First-principles data

Crystal	Symmetry	System	Theory	Result
Ca<sub>4</sub>Co<sub>3</sub>O<sub>10</sub>	P2<sub>1</sub>/c, #14	-	r2SCAN	density 4.36 g/cm³; energy above competing phases 18 meV/atom; cohesive energy 5.15 eV/atom
K<sub>3</sub>Pt<sub>4</sub>Tl<sub>4</sub>	I-43m, #217	-	r2SCAN+rVV10	density 9.80 g/cm³; energy above competing phases 4 meV/atom; cohesive energy 3.56 eV/atom; states at Fermi level 0.39 per eV per atom
La<sub>32</sub>SbN<sub>31</sub>	Pm-3m, #221	-	r2SCAN	density 6.77 g/cm³; energy above competing phases 73 meV/atom; cohesive energy 5.79 eV/atom
Li<sub>2</sub>Pt<sub>3</sub>B	P4<sub>3</sub>32, #212	-	r2SCAN	density 12.95 g/cm³; energy above competing phases -3 meV/atom; cohesive energy 5.00 eV/atom; states at Fermi level 0.30 per eV per atom
Hg8Zn3RuTe12	P1	no spin	r2SCAN+rVV10	density 7.42 g/cm³; cohesive energy 2.16 eV/atom; states at Fermi level 0.041 per eV per atom
Y<sub>7</sub>Mn<sub>8</sub>TiTe<sub>8</sub>O<sub>48</sub>	P-1, #2	-	r2SCAN+U	density 5.44 g/cm³; energy above competing phases 26 meV/atom
CoPt<sub>7</sub>N<sub>16</sub>	R-3, #148	-	r2SCAN	density 12.45 g/cm³; energy above competing phases 385 meV/atom; cohesive energy 4.70 eV/atom; states at Fermi level 0.19 per eV per atom
CaSn<sub>3</sub>O<sub>4</sub>	P-62c, #190	-	r2SCAN	density 5.55 g/cm³; energy above competing phases 154 meV/atom; cohesive energy 4.66 eV/atom